Simulation summary

| Formula | Symmetry | System | Method | Strongest infrared line between 50 and 100 cm⁻¹ [cm⁻¹] | Strength of the strongest infrared line between 50 and 100 cm⁻¹ [km/mol per formula unit] | Strength per volume of all the infrared lines between 50 and 100 cm⁻¹ [km/mol per Å³] | Share of the strongest infrared line between 50 and 100 cm⁻¹ in the strength of all [%] | Highest vibration at Γ, without the longitudinal shift [cm⁻¹] |
|---|---|---|---|---|---|---|---|---|
| orthorhombic Ca4Ti3O10 | Pbca, No. 61 | window: 50 100 | r2SCAN | 55 | 2657 | 23.54 | 9 | 808 |